Calculated properties

| crystal | functional | density of states N(E) averaged over approximately E_F ± 0.4 eV [states/eV per atom] |
|---|---|---|
| CsCl-type MgAu | DFT (PBE) | 0.289 |